First-principles data

When silica (SiO2) (P6_222, no. 180) (at a pressure of 6 GPa) is calculated with PET-OMAD-S (machine-learned potential), the ΔH relative to I4/mmm is -138.7 meV/atom.